DFT results

Within PET-OMat-S (machine-learned potential), AlOsMoLi (space group F-43m) (+2.4% biaxial strain in the (001) plane, other dimensions held) is found to have a lowest zone-center optical phonon frequency (negative if imaginary) of 154.8 cm-1.